beta-TaON in P21/c / r²SCAN / depth of the in-gap state of the self-trapped hole 0.72 eV / EST(h⁺) 0.067 eV
magnesite (magnesium carbonate) in R-3c / r²SCAN+rVV10 / depth of the in-gap state of the self-trapped hole 2.11 eV / EST(h⁺) 0.838 eV
NaLi2AsO4 in Pmn21 / r²SCAN / depth of the in-gap state of the self-trapped hole 2.40 eV / EST(h⁺) 0.956 eV
pyrochlore scandium disilicate / r²SCAN / depth of the in-gap state of the self-trapped hole 1.68 eV / EST(h⁺) 0.56 eV
Ag2MoO4 (silver(I) molybdate) in P-1 / r²SCAN / depth of the in-gap state of the self-trapped hole 0.48 eV / EST(h⁺) 0.184 eV
SrCaLaBiO6 in Pc / r²SCAN / depth of the in-gap state of the self-trapped hole 1.75 eV / EST(h⁺) 0.608 eV
La2W3O12 (lanthanum(III) tungstate) in C2/c / r²SCAN / depth of the in-gap state of the self-trapped hole 2.75 eV / EST(h⁺) 0.98 eV
La(CN2)Cl in P21/m / r²SCAN+rVV10 / depth of the in-gap state of the self-trapped hole 1.07 eV / EST(h⁺) 0.41 eV
TlTaO3 in C2/m / r²SCAN / depth of the in-gap state of the self-trapped hole 1.18 eV / EST(h⁺) 0.39 eV
Y3GaO6 in Cmc2_1 / r²SCAN / depth of the in-gap state of the self-trapped hole 1.88 eV / EST(h⁺) 0.596 eV
α-magnesium orthosilicate / r²SCAN / depth of the in-gap state of the self-trapped hole 2.14 eV / EST(h⁺) 0.737 eV
Y2GeO5 (yttrium oxyorthogermanate) in C2/c / r²SCAN / depth of the in-gap state of the self-trapped hole 2.47 eV / EST(h⁺) 0.945 eV
K2ZnS2 in Ibam / r²SCAN / depth of the in-gap state of the self-trapped hole 1.04 eV / EST(h⁺) 0.28 eV
GeF3 in Fm-3m / r²SCAN / depth of the in-gap state of the self-trapped hole 2.36 eV / EST(h⁺) 0.173 eV
monoclinic HfO2 in P21/c / r²SCAN / depth of the in-gap state of the self-trapped hole 1.34 eV / EST(h⁺) 0.40 eV / depth of the self-trapped hole level on O 1.34 eV
Cs2Ba2(CO3)3 in I213 / r²SCAN+rVV10 / depth of the in-gap state of the self-trapped hole 1.87 eV / EST(h⁺) 0.825 eV
ordered Hf0.75Ti0.25O2 in I-42m / r²SCAN / depth of the in-gap state of the self-trapped hole 1.71 eV / EST(h⁺) 0.514 eV
Bi2SiO5 in Cmc21 / r²SCAN / depth of the in-gap state of the self-trapped hole 1.16 eV / EST(h⁺) 0.321 eV
Ca2HoTaO6 in P21/c / r²SCAN / depth of the in-gap state of the self-trapped hole 2.08 eV / EST(h⁺) 0.777 eV
PbGeO3 in R-3 / r²SCAN / depth of the in-gap state of the self-trapped hole 1.29 eV / EST(h⁺) 0.41 eV
CaLa2SnO6 in R-3 / r²SCAN / depth of the in-gap state of the self-trapped hole 2.01 eV / EST(h⁺) 0.56 eV
Ca2Pb3O8 in C2/m / r²SCAN / depth of the in-gap state of the self-trapped hole 1.47 eV / EST(h⁺) 0.594 eV
monoclinic Na3YCl6 in P21/c / r²SCAN+rVV10 / depth of the in-gap state of the self-trapped hole 2.97 eV / EST(h⁺) 1.202 eV
Ba2Hf3O8 in C2/m / r²SCAN / depth of the in-gap state of the self-trapped hole 2.19 eV / EST(h⁺) 0.815 eV
Te2O3F2 in P-1 / r²SCAN+rVV10 / depth of the in-gap state of the self-trapped hole 1.75 eV / EST(h⁺) 0.60 eV
Sr2LuBiO6 in P2_1/c / r²SCAN / depth of the in-gap state of the self-trapped hole 1.00 eV / EST(h⁺) 0.268 eV
Ba2Ca(BO3)2 in C2/m / r²SCAN / depth of the in-gap state of the self-trapped hole 1.91 eV / EST(h⁺) 0.705 eV
SeO2 (selenium(IV) oxide) in P4_2/mbc / r²SCAN+rVV10 / depth of the in-gap state of the self-trapped hole 1.45 eV / EST(h⁺) 0.374 eV
Be2PN3 in Cmc21 / r²SCAN / depth of the in-gap state of the self-trapped hole 1.37 eV / EST(h⁺) 0.081 eV
LaNbO4 (lanthanum niobate) in P2_1/c / r²SCAN / depth of the in-gap state of the self-trapped hole 1.87 eV / EST(h⁺) 0.592 eV
TeO2 (tellurium dioxide) in P2_12_12_1 / r²SCAN+rVV10 / depth of the in-gap state of the self-trapped hole 1.06 eV / EST(h⁺) 0.35 eV
ordered Ge0.5Si0.5O2 in I-4 / r²SCAN / depth of the in-gap state of the self-trapped hole 2.39 eV / EST(h⁺) 1.011 eV